DFT results

When Rh3O5F [Pmn21] is calculated with DFT-PBE, the formation energy is -0.87 eV atom⁻¹.
When AuPr2Cs3Te4 [P-3m1] is calculated with DFT-PBE, the V/N is 43.8 Å³ per atom.
We ran DFT-PBE on CrSi2 [C2/c] and found that its formation energy is -0.36 eV atom⁻¹. Experimentally, CrSi2 (P6222) has a formation enthalpy of -23.1 kcal/mol (298 K).
We ran DFT-HSE06 on TiHf2O6 [P2_1/c] and found that its formation energy is -3.47 eV atom⁻¹.
When IrZrP [F-43m] is calculated with DFT-r2SCAN, the V/N is 18.1 Å³ per atom.
When KCO2F [I4_1cd] is calculated with DFT-r2SCAN, the V/N is 15.2 Å³ per atom.
We ran DFT-r2SCAN on Ga6Rh9La2 [P6/mmm] and found that its net magnetization is 0.00 μB per atom.
When OsScBa2O6 [Fm-3m] is calculated with DFT-PBE, the formation energy is -2.50 eV atom⁻¹.
We ran r2SCAN+rVV10 on IrGaS3 [Cmc2_1] and found that its position of the strongest infrared absorption line is 450 1/cm, its maximum IR mode intensity is 128 km/mol per formula unit, its total integrated infrared absorption intensity per unit volume is 5.91 km/mol per Å³, its relative contribution of the strongest band to the total infrared intensity is 23 % and its frequency of the highest optical mode at q = 0 neglecting LO–TO splitting is 450 1/cm.
When Cs2CuO2 [Immm] is calculated with DFT-r2SCAN, the largest site-resolved magnetic moment is 0.53 μ_B, the saturation magnetization is 0.00 T and the ferromagnetic stabilization energy relative to the lowest competing magnetic order is -16 meV per magnetic atom.
When Li5IO6 [C2/m] is calculated with DFT-PBE, the formation energy is -1.53 eV atom⁻¹. In the lab, Li5IO6 (phase not stated) shows a formation enthalpy of -2044 kJ/mol (298 K).
When VN [R-3m] is calculated with DFT-PBE, the elastic shear modulus is 225 GPa and the Young's modulus (Y) is 550 GPa. Experimentally, VN (Fm-3m) has a shear modulus of 159 GPa (isotropic average). Experimentally, VN (NaCl type, Fm-3m) has a Young's modulus of 357 GPa.
We ran r2SCAN+rVV10 on NbXeBr5 [P-1] and found that its incompressibility is 8 GPa.
When Fe9Zn3O16 [P-4m2] is calculated with r2SCAN+U, the V/N is 10.8 Å³ per atom.
We ran DFT-r2SCAN on BiZnRb [P6_3/mmc] and found that its V/N is 36.2 Å³ per atom.
When NiB [P6_3/mmc] is calculated with DFT-PBE, the net magnetization is 0.00 μB per atom.